{"compound": "gas-phase reaction MoCl5(SMe) → MoCl5 + SMe", "method": "a collision-limit estimate on PBE0-D3(BJ)", "remark": "not checked against measurements", "log10 of the upper limit to the high-pressure-limit rate constant (s⁻¹) at 200 °C": 9.3, "log10 of the upper limit to the high-pressure-limit rate constant (s⁻¹) at 300 °C": 10.8, "log10 of the upper limit to the high-pressure-limit rate constant (s⁻¹) at 400 °C": 11.9}